DFT results

Compound & Symmetry & Case & Functional & Result \\
\hline
covellite CuS & P63/mmc & P substituting for S (4-fold site), 16.7% P & r²SCAN & mean density of states in a window of roughly ±0.4 eV centred on EF 0.328 states/eV per atom \\
ordered AlSCl0.5Br0.5 & Cm & V_S^0 (site 2 of 2), 36-atom cell & HSE06+D3 & average outward displacement of the defect's nearest neighbors -0.099 Å; greatest distance moved by any host atom 0.511 Å \\
Ni5Al3 & Cmmm & Au substituting for Ni (next to 6 Al and 6 Ni), 1 in 20 & HSE & energy of substitution 0.7 eV \\
Hf2CuGe & P2_1/m & (001) slab, 14.0 Å film & GGA-PBEsol & mean density of states in a window of roughly ±0.2 eV centred on EF 0.804 states/eV per atom \\